Simulation summary

| Compound | Space group | System | Functional | Remark | Result |
|---|---|---|---|---|---|
| BeMg3SeTeS2 | Cm | - | DFT (r2SCAN) | - | V/N 23.7 Å³ per atom |
| NbVO5 | P4/nmm | under 6 GPa pressure | DFT (PBEsol) | - | V/N 12.6 Å³ per atom |
| BaGaN | P4/nmm | - | DFT (PBEsol) | - | lowest Γ-point phonon frequency excluding acoustic modes (imaginary reported as negative) 23.82 cm⁻¹ |
| ordered CsCuClI0.5Br0.5 | Amm2 | - | DFT (PBEsol) | - | bulk modulus B 20 GPa |
| ordered Zr0.5Ti0.5Si | Amm2 | - | SG4 | - | formation enthalpy -0.96 eV per atom |
| ordered MgScMo0.5W0.5O4 | C2/m | - | r2SCAN+D3(BJ) | not the ground state; doubtful: a reported test of magnetic order or of stability may not show what is said of it | magnetic moment 0.00 μB/atom |
| Ca4BiS2Br | I4/mmm | - | BEEF-vdW | - | θ_D from the mean sound velocity 285.1 K |
| LiAu2Si | Fm-3m | - | AM05 | - | bulk modulus B 112 GPa |
| Ni6In2N | Fm-3m | - | DFT (PBEsol) | - | intrinsic resistivity at 300 K 14.3 μΩ-cm |
| Ir3NiSi2 | P-4m2 | - | hybrid DFT (HSE06) | - | V/N 14.1 Å³ per atom |
| PtCoSi | F-43m | - | MACE-MPA-0 (machine-learned potential) | without LO-TO splitting | highest Γ-point phonon frequency 329 cm⁻¹ |
| Ca2MgNBi | P4/mmm | - | DFT (r2SCAN) | - | bulk modulus B 65 GPa |